- NiAl (nickel monoaluminide), (110)-cut slab, film thickness ~8 Å: DFT (PBEsol) density of states within about 0.2 eV of the Fermi level 0.524 states/eV per atom
- cubic NiSi2 (nickel disilicide) (Fm-3m): DFT (PBEsol) density of states within about 0.2 eV of the Fermi level 0.305 states/eV per atom, mean Fermi velocity 6.878 10⁵ m/s
- tetragonal NiCoSi2 (110) surface (P4/mmm), slab thickness = 7.8 Å: DFT (PBEsol) density of states within about 0.2 eV of the Fermi level 0.578 states/eV per atom
- orthorhombic NiCoB2 (010) surface (Pmc2_1), slab thickness = 3.9 Å: DFT-LDA density of states within about 0.2 eV of the Fermi level 1.032 states/eV per atom